rutile GeO2, missing Ge atom, charge -3, spin 1/2, about C1 symmetry, nucleus: Ge with 6 O at 1.86 to 1.92 Å, 1.92 Å from the atom with the most spin by r²SCAN on HSE06 geometries -> quadrupole coupling eQVzz/h of ⁷³Ge 11.6 MHz, net spin on the atom (in its Voronoi cell) -0.009 electrons